Within LAK ΔSCF on r²SCAN geometries, an In atom (neighbours O at 2.04, 2.09, 2.11, 2.17 and 2.23 Å; nearest metal Zn at 2.98 Å) in amorphous phase of In-Ga-Zn-O with 3:1:2 cation stoichiometry (pristine, quenched model 7) (remark: not checked against measurements; a learned potential made the glass) is found to have a core-level In 3d binding-energy shift (relative to its element's mean in the defect-free film) of 0.03 eV.

An In atom (bonded to 6 O at 2.09 to 2.42 Å; 6.1 Å into the amorphous InGaZnO4 from the interface) in a stack of simulation model 2 of a non-crystalline SiO₂ layer over non-crystalline InGaZnO₄ was studied in r²SCAN ΔSCF on HSE06 geometries (remark: atoms' shifts narrowly missed their lab check; one small model of the interface), where its core-level In 3d binding-energy shift (relative to the mean line inside the amorphous InGaZnO4) equals 0.42 eV.

Within HSE06 ΔSCF on r²SCAN geometries, an In atom (neighbours O at 2.08, 2.15, 2.16, 2.24, 2.25 and 2.31 Å; nearest metal In at 3.17 Å) in amorphous In-Ga-O with In:Ga = 1:1 (pristine, quenched model 3) (remark: not checked against measurements; a learned potential made the glass) is found to have a core-level In 3d binding-energy shift (relative to its element's mean in the defect-free film) of -0.12 eV.

Within LAK ΔSCF on r²SCAN geometries, an In atom (neighbours O at 2.12, 2.14, 2.22, 2.23, 2.24 and 2.29 Å; nearest metal Ga at 3.03 Å; 3.29 Å from the defect) at interstitial H (charge +1; as a hydroxyl; nearest metals Ga at 2.4 Å, In at 2.5 Å, Ga at 2.7 Å, Ga at 2.8 Å and In at 3.2 Å) in amorphous phase of In-Ga-Zn-O with 2:2:1 cation stoichiometry (remark: not checked against measurements; a learned potential made the glass; without the cell's charged background, about 0.2 eV higher per unit of positive charge) is found to have a core-level In 3d binding-energy shift (relative to its element's mean in the defect-free film) of -0.20 eV.